DFT results

[DFT-r2SCAN] LiAgIn2Te4 (I-42m), temperature: 300: LTC in the direction of easiest heat flow at 300 K from the phonon Boltzmann equation at the r2SCAN level = 2.80 W m⁻¹ K⁻¹, lattice contribution to the thermal conductivity at 300 K (directional average, single isotope per element, r2SCAN + BTE) = 2.56 W m⁻¹ K⁻¹, proportion of the scattering of heat-conducting phonons due to four-phonon processes at 300 K with the r²SCAN meta-GGA = 30 %, mean free path above which phonons carry half of the heat at 300 K (Boltzmann transport, r²SCAN) = 79.5 nm, κ_ph,a (300 K, r2SCAN BTE) = 2.80 W m⁻¹ K⁻¹, κ_L along b at 300 K (r2SCAN, phonon BTE) = 2.80 W m⁻¹ K⁻¹
[DFT-r2SCAN] BaZn2O3 (Immm, No. 71): LTC in the direction of easiest heat flow at 300 K from the phonon Boltzmann equation at the r2SCAN level = 4.31 W m⁻¹ K⁻¹
[DFT-r2SCAN] delafossite CuAlO2 (R-3m), temperature: 300: LTC in the direction of easiest heat flow at 300 K from the phonon Boltzmann equation at the r2SCAN level = 72.66 W m⁻¹ K⁻¹, lattice contribution to the thermal conductivity at 300 K (directional average, single isotope per element, r2SCAN + BTE) = 62.67 W m⁻¹ K⁻¹, 4-phonon to total scattering rate ratio for heat-carrying modes (phonon BTE, r2SCAN, 300 K) = 10.1 %, mean free path above which phonons carry half of the heat at 300 K (Boltzmann transport, r²SCAN) = 80.9 nm, κ_L,c(300 K) from DFT (r2SCAN) + phonon BTE = 72.66 W m⁻¹ K⁻¹, κ_lat/α_linear (r2SCAN, 300 K) = 9.58 MW/m [lab value: thermal conductivity 3.5 W/(m K) (delafossite, 298 K)]
[DFT-r2SCAN] Al4GeAs2Se (I-4), temperature: 300: LTC in the direction of easiest heat flow at 300 K from the phonon Boltzmann equation at the r2SCAN level = 35.93 W m⁻¹ K⁻¹, lattice contribution to the thermal conductivity at 300 K (directional average, single isotope per element, r2SCAN + BTE) = 37.22 W m⁻¹ K⁻¹, 4-phonon to total scattering rate ratio for heat-carrying modes (phonon BTE, r2SCAN, 300 K) = 8.8 %, mean free path above which phonons carry half of the heat at 300 K (Boltzmann transport, r²SCAN) = 268.1 nm, κ_ph,a (300 K, r2SCAN BTE) = 35.93 W m⁻¹ K⁻¹, κ_L along b at 300 K (r2SCAN, phonon BTE) = 35.93 W m⁻¹ K⁻¹
[DFT-r2SCAN] Pd6ZrO8 (Fm-3m, No. 225), temperature: 300: LTC in the direction of easiest heat flow at 300 K from the phonon Boltzmann equation at the r2SCAN level = 18.83 W m⁻¹ K⁻¹, lattice contribution to the thermal conductivity at 300 K (directional average, single isotope per element, r2SCAN + BTE) = 20.06 W m⁻¹ K⁻¹, 4-phonon to total scattering rate ratio for heat-carrying modes (phonon BTE, r2SCAN, 300 K) = 4.7 %, mean free path above which phonons carry half of the heat at 300 K (Boltzmann transport, r²SCAN) = 139.8 nm, κ_ph,a (300 K, r2SCAN BTE) = 18.83 W m⁻¹ K⁻¹, κ_L along b at 300 K (r2SCAN, phonon BTE) = 18.83 W m⁻¹ K⁻¹
[r2SCAN+rVV10] zinc-blende AlSb: LTC in the direction of easiest heat flow at 300 K from the phonon Boltzmann equation at the r2SCAN level = 56.28 W m⁻¹ K⁻¹
[DFT-r2SCAN] YAlO3 (Pnma), temperature: 300, grain: 20: LTC in the direction of easiest heat flow at 300 K from the phonon Boltzmann equation at the r2SCAN level = 12.41 W m⁻¹ K⁻¹, lattice contribution to the thermal conductivity at 300 K (directional average, single isotope per element, r2SCAN + BTE) = 11.41 W m⁻¹ K⁻¹, 4-phonon to total scattering rate ratio for heat-carrying modes (phonon BTE, r2SCAN, 300 K) = 3.0 %, mean free path above which phonons carry half of the heat at 300 K (Boltzmann transport, r²SCAN) = 87.1 nm, κ_ph,a (300 K, r2SCAN BTE) = 9.99 W m⁻¹ K⁻¹, κ_L along b at 300 K (r2SCAN, phonon BTE) = 12.41 W m⁻¹ K⁻¹ [lab value: thermal conductivity 11 W/(m K) (orthorhombic, single crystal, 300 K, undoped)]
[DFT-r2SCAN] PdPt3S4 (P42/m, No. 84), temperature: 300: LTC in the direction of easiest heat flow at 300 K from the phonon Boltzmann equation at the r2SCAN level = 27.96 W m⁻¹ K⁻¹, lattice contribution to the thermal conductivity at 300 K (directional average, single isotope per element, r2SCAN + BTE) = 28.98 W m⁻¹ K⁻¹, 4-phonon to total scattering rate ratio for heat-carrying modes (phonon BTE, r2SCAN, 300 K) = 13.5 %, mean free path above which phonons carry half of the heat at 300 K (Boltzmann transport, r²SCAN) = 153.0 nm, κ_ph,a (300 K, r2SCAN BTE) = 25.39 W m⁻¹ K⁻¹, κ_L along b at 300 K (r2SCAN, phonon BTE) = 25.39 W m⁻¹ K⁻¹
[DFT-r2SCAN] NiAs-type MgSe, temperature: 300: LTC in the direction of easiest heat flow at 300 K from the phonon Boltzmann equation at the r2SCAN level = 6.12 W m⁻¹ K⁻¹, lattice contribution to the thermal conductivity at 300 K (directional average, single isotope per element, r2SCAN + BTE) = 5.06 W m⁻¹ K⁻¹, 4-phonon to total scattering rate ratio for heat-carrying modes (phonon BTE, r2SCAN, 300 K) = 8.9 %, mean free path above which phonons carry half of the heat at 300 K (Boltzmann transport, r²SCAN) = 11.3 nm, κ_ph,a (300 K, r2SCAN BTE) = 4.29 W m⁻¹ K⁻¹, κ_L along b at 300 K (r2SCAN, phonon BTE) = 4.29 W m⁻¹ K⁻¹
[r2SCAN+rVV10] InGaAs2 (Pna21, No. 33): LTC in the direction of easiest heat flow at 300 K from the phonon Boltzmann equation at the r2SCAN level = 15.17 W m⁻¹ K⁻¹
[DFT-r2SCAN] Zn2PdO3 (P-4m2, No. 115), temperature: 300: LTC in the direction of easiest heat flow at 300 K from the phonon Boltzmann equation at the r2SCAN level = 31.33 W m⁻¹ K⁻¹, lattice contribution to the thermal conductivity at 300 K (directional average, single isotope per element, r2SCAN + BTE) = 28.12 W m⁻¹ K⁻¹, 4-phonon to total scattering rate ratio for heat-carrying modes (phonon BTE, r2SCAN, 300 K) = 11.0 %, mean free path above which phonons carry half of the heat at 300 K (Boltzmann transport, r²SCAN) = 57.9 nm, κ_ph,a (300 K, r2SCAN BTE) = 31.33 W m⁻¹ K⁻¹, κ_L along b at 300 K (r2SCAN, phonon BTE) = 31.33 W m⁻¹ K⁻¹
[DFT-r2SCAN] marcasite-type FeSe2 (Pnnm): LTC in the direction of easiest heat flow at 300 K from the phonon Boltzmann equation at the r2SCAN level = 29.49 W m⁻¹ K⁻¹
[DFT-r2SCAN] ZrSn2O6 (Pbcn, No. 60), temperature: 300: LTC in the direction of easiest heat flow at 300 K from the phonon Boltzmann equation at the r2SCAN level = 13.67 W m⁻¹ K⁻¹, lattice contribution to the thermal conductivity at 300 K (directional average, single isotope per element, r2SCAN + BTE) = 12.49 W m⁻¹ K⁻¹, 4-phonon to total scattering rate ratio for heat-carrying modes (phonon BTE, r2SCAN, 300 K) = 2.0 %, mean free path above which phonons carry half of the heat at 300 K (Boltzmann transport, r²SCAN) = 68.8 nm, κ_ph,a (300 K, r2SCAN BTE) = 11.81 W m⁻¹ K⁻¹, κ_L along b at 300 K (r2SCAN, phonon BTE) = 11.04 W m⁻¹ K⁻¹
[DFT-r2SCAN] CaTiTeO6 (P312, No. 149), temperature: 300: LTC in the direction of easiest heat flow at 300 K from the phonon Boltzmann equation at the r2SCAN level = 8.41 W m⁻¹ K⁻¹, lattice contribution to the thermal conductivity at 300 K (directional average, single isotope per element, r2SCAN + BTE) = 7.16 W m⁻¹ K⁻¹, 4-phonon to total scattering rate ratio for heat-carrying modes (phonon BTE, r2SCAN, 300 K) = 4.2 %, mean free path above which phonons carry half of the heat at 300 K (Boltzmann transport, r²SCAN) = 29.6 nm, κ_ph,a (300 K, r2SCAN BTE) = 8.41 W m⁻¹ K⁻¹, κ_L along b at 300 K (r2SCAN, phonon BTE) = 8.41 W m⁻¹ K⁻¹
[r2SCAN+rVV10] VReS4 (Pmma, No. 51), temperature: 300: LTC in the direction of easiest heat flow at 300 K from the phonon Boltzmann equation at the r2SCAN level = 81.26 W m⁻¹ K⁻¹, lattice contribution to the thermal conductivity at 300 K (directional average, single isotope per element, r2SCAN + BTE) = 47.49 W m⁻¹ K⁻¹, 4-phonon to total scattering rate ratio for heat-carrying modes (phonon BTE, r2SCAN, 300 K) = 2.0 %, mean free path above which phonons carry half of the heat at 300 K (Boltzmann transport, r²SCAN) = 166.6 nm, κ_ph,a (300 K, r2SCAN BTE) = 3.13 W m⁻¹ K⁻¹, κ_L along b at 300 K (r2SCAN, phonon BTE) = 81.26 W m⁻¹ K⁻¹
[DFT-r2SCAN] Al4Rh2O9 (P63/mcm, No. 193): LTC in the direction of easiest heat flow at 300 K from the phonon Boltzmann equation at the r2SCAN level = 35.04 W m⁻¹ K⁻¹